According to r²SCAN+rVV10, a film of cubic ScPtSb(100) on cubic BaSnO3(100) has a work of separation W_sep of 1.97 J m-2, a minimum atom–atom distance between film and substrate of 1.97 Å and an interfacial dipole energy of 0.252 eV. According to r²SCAN+rVV10, a film of tetragonal Sn(100) on orthorhombic CaAg(111), lattice match 3 has a work of separation W_sep of 1.50 J m-2, a minimum atom–atom distance between film and substrate of 2.85 Å and a ΔΦ (Sn relative to CaAg) of 0.784 eV. According to a dielectric-dependent hybrid + spin-orbit coupling, Sr0.5Ca0.5Zr0.5Ti0.5O3/KNb0.25Ta0.75O3 grown on SrTiO3(001) has an Ev(Sr0.5Ca0.5Zr0.5Ti0.5O3) - Ev(KTa0.75Nb0.25O3) of -0.0340 eV, a calculated energy gap of Sr0.5Ca0.5Zr0.5Ti0.5O3 of 4.66 eV and a calculated energy gap of KNb0.25Ta0.75O3 of 3.55 eV. According to r²SCAN+rVV10 with HSE06 band edges, a cubic ErAs(100)/tetragonal Ca4Bi2O(001) Schottky contact (remark: this method failed a lab check: a barrier's change between two metals on one substrate; 4f levels left out) has an electron injection barrier of 1.07 eV and a hole injection barrier of -0.145 eV.